Computed values

We ran r2SCAN ΔSCF on r2SCAN+rVV10 geometries on a surface Hf atom (bonded to 6 O and H, and to C of the adsorbate; 1.6 Å below the adsorbate-free surface's top heavy atom) beside intact adsorbed ZnEt2 on hydroxylated monoclinic HfO2(-111), with 2.3 terminal OH and 2.3 bridging OH per nm² (coverage 0.76 per nm²) (remark: its lab check passed, but had no case like this; its calibration, in a metal, may not carry over; less sure for a transition metal in a compound) and found that its Hf 4f7/2 XPS binding energy referred to the vacuum level of the surface before adsorption and calibrated to a single measured peak is 21.40 eV.